DFT-r2SCAN gives TaC [No. 186] a length of lattice vector a of 3.412 Å and a lattice constant c of 11.07 Å.
DFT-PBEsol predicts that hexagonal CdSe has a length of lattice vector a of 4.296 Å, a lattice constant c of 7.013 Å, a calculated density of 5.672 g/cm^3, a ⟨d<sub>NN</sub>⟩ of 2.629 Å and a minimum nearest-neighbour distance of 2.629 Å. As measured, CdSe (P63mc) has a = 4.3, c = 7.01 Å (wurtzite, 300 K) and a density of 5.63 g/cm³ (wurtzite).
DFT-r2SCAN gives the point defect Pt<sub>Ir</sub> in Co<sub>3</sub>IrSi<sub>4</sub> [No. 146] (1/4 substitution) a length of lattice vector a of 6.344 Å, a lattice constant c of 7.809 Å, a doped-site bond distance d<sub>avg</sub>, averaged over the 13 nearest neighbours of 2.610 Å and a relative variation of the volume per atom of 0.330 %.
DFT-PBEsol gives Ta substituting for Zr in HfZrMo4 [F-43m] (1 in 4) a length of lattice vector a of 7.492 Å, a doped-site bond distance d<sub>avg</sub>, averaged over the 16 nearest neighbours of 3.125 Å and a relative variation of the volume per atom of -0.778 %.
DFT-r2SCAN predicts that the point defect Ru<sub>Rh</sub> in Rh<sub>2</sub>MgO<sub>4</sub> [No. 141] (1/8 substitution) has a length of lattice vector a of 6.064 Å, a lattice constant c of 8.517 Å, a doped-site bond distance d<sub>avg</sub>, averaged over the 6 nearest neighbours of 2.072 Å and a relative variation of the volume per atom of 0.156 %.
PBE+D3(BJ) predicts that InBiSTe<sub>2</sub> [No. 8] has a length of lattice vector a of 7.189 Å, a b-axis lattice constant of 4.210 Å, a lattice constant c of 9.949 Å, a calculated density of 6.971 g/cm^3, a ⟨d<sub>NN</sub>⟩ of 2.878 Å and a mean In–neighbor distance (6 nearest neighbors) of 2.882 Å.
DFT-PBE predicts that SnSi<sub>3</sub>CGe<sub>3</sub> [No. 8] has a length of lattice vector a of 7.765 Å, a b-axis lattice constant of 7.693 Å and a lattice constant c of 6.560 Å.
DFT-r2SCAN gives the point defect Ti<sub>Sc</sub> (site 2 of 4) in ordered YSc<sub>2.5</sub>In<sub>0.5</sub>N<sub>4</sub> [No. 21] (20% Ti doping) a length of lattice vector a of 6.521 Å, a b-axis lattice constant of 9.137 Å, a lattice constant c of 6.528 Å, a doped-site bond distance d<sub>avg</sub>, averaged over the 6 nearest neighbours of 2.208 Å and a relative variation of the volume per atom of -2.486 %.
DFT-PBEsol predicts that Ti<sub>2</sub>ZrPb<sub>3</sub>O<sub>9</sub> [No. 8] has a length of lattice vector a of 10.10 Å, a b-axis lattice constant of 5.605 Å and a lattice constant c of 6.971 Å.
DFT-PBEsol gives In2ScAlO6 [P-6m2] a length of lattice vector a of 3.362 Å and a lattice constant c of 12.14 Å.
DFT-PBE predicts that Se substituting for S in CdS [P-3m1] (1 in 18) has a length of lattice vector a of 3.893 Å, a lattice constant c of 6.491 Å, a doped-site bond distance d<sub>avg</sub>, averaged over the 6 nearest neighbours of 2.837 Å and a relative variation of the volume per atom of 0.749 %.
DFT-PBE predicts that the point defect Ga<sub>Zn</sub> in ordered Mg<sub>0.5</sub>Zn<sub>0.5</sub>Te<sub>0.25</sub>Se<sub>0.75</sub> [No. 42] (12.5% Ga doping) has a length of lattice vector a of 8.501 Å, a b-axis lattice constant of 8.506 Å, a lattice constant c of 12.02 Å, a doped-site bond distance d<sub>avg</sub>, averaged over the 4 nearest neighbours of 2.665 Å and a relative variation of the volume per atom of 1.304 %.
DFT-PBEsol gives In3P2Sb [P3m1] a length of lattice vector a of 4.302 Å, a lattice constant c of 10.60 Å, a calculated density of 5.164 g/cm^3, a ⟨d<sub>NN</sub>⟩ of 2.587 Å and a minimum nearest-neighbour distance of 2.537 Å.
DFT (LDA) gives the point defect Sn<sub>Ga</sub> in ordered Ga<sub>0.5</sub>Al<sub>1.5</sub>O<sub>3</sub> [No. 146] (1/4 substitution) a length of lattice vector a of 4.840 Å, a lattice constant c of 13.04 Å, a doped-site bond distance d<sub>avg</sub>, averaged over the 6 nearest neighbours of 2.167 Å and a relative variation of the volume per atom of 2.675 %.
DFT-PBEsol predicts that Ta substituting for Zr in ZrV2 [I41/amd] (under +2.4% of biaxial strain in the (001) plane, 25% Ta) has a length of lattice vector a of 5.253 Å, a lattice constant c of 6.906 Å, a doped-site bond distance d<sub>avg</sub>, averaged over the 16 nearest neighbours of 3.015 Å and a relative variation of the volume per atom of -1.452 %.
DFT-PBEsol predicts that the point defect P<sub>S</sub> in a sheet of WSSe (1/12 substitution) has a length of lattice vector a of 3.218 Å, a z<sub>max</sub> − z<sub>min</sub> of the atomic positions of 3.245 Å, a doped-site bond distance d<sub>avg</sub>, averaged over the 3 nearest neighbours of 2.390 Å and a per-atom area change ΔA/A<sub>0</sub> of 0.636 %.
DFT-r2SCAN gives TaWSi4 [Cmmm] a length of lattice vector a of 4.586 Å, a b-axis lattice constant of 7.957 Å and a lattice constant c of 4.582 Å.
DFT-r2SCAN gives the point defect Ge<sub>Al</sub> in ordered Ga<sub>0.5</sub>Al<sub>0.5</sub>As<sub>0.5</sub>Sb<sub>0.5</sub> [No. 160] (1/7 substitution) a length of lattice vector a of 4.202 Å, a lattice constant c of 20.48 Å, a doped-site bond distance d<sub>avg</sub>, averaged over the 4 nearest neighbours of 2.645 Å and a relative variation of the volume per atom of 0.920 %.
DFT-PBEsol predicts that Co<sub>8</sub>NbTa<sub>2</sub>Ti [No. 156] has a length of lattice vector a of 4.686 Å and a lattice constant c of 7.615 Å.
DFT-PBEsol gives ordered Hf<sub>0.5</sub>Ti<sub>0.5</sub>N [No. 10] a length of lattice vector a of 5.340 Å, a b-axis lattice constant of 3.094 Å and a lattice constant c of 7.559 Å.
DFT-PBE gives CaGa2GeTe [P63mc] a length of lattice vector a of 4.244 Å, a lattice constant c of 17.43 Å, a calculated density of 4.639 g/cm^3, a ⟨d<sub>NN</sub>⟩ of 2.711 Å and a minimum nearest-neighbour distance of 2.536 Å.
DFT-PBE gives the point defect Al<sub>Si</sub> (site 3 of 4) in NiPt<sub>2</sub>TiSi<sub>4</sub> [No. 6] (25% Al doping) a length of lattice vector a of 5.456 Å, a b-axis lattice constant of 3.574 Å, a lattice constant c of 6.156 Å, a doped-site bond distance d<sub>avg</sub>, averaged over the 8 nearest neighbours of 2.596 Å and a relative variation of the volume per atom of 1.422 %.
DFT (LDA) predicts that CuPt-ordered GaInSb2 [R3m] has a length of lattice vector a of 4.418 Å, a lattice constant c of 21.72 Å, a calculated density of 5.808 g/cm^3, a ⟨d<sub>NN</sub>⟩ of 2.665 Å and a mean In–neighbor distance (4 nearest neighbors) of 2.758 Å.
DFT-PBEsol gives zinc-blende CuCl [F-43m] a length of lattice vector a of 5.292 Å, a calculated density of 4.438 g/cm^3, a ⟨d<sub>NN</sub>⟩ of 2.291 Å and a minimum nearest-neighbour distance of 2.291 Å. Measurements on CuCl (F-43m) find a = 5.416 Å (sphalerite, 298 K) and a density of 4.14 g/cm³ (γ, zincblende).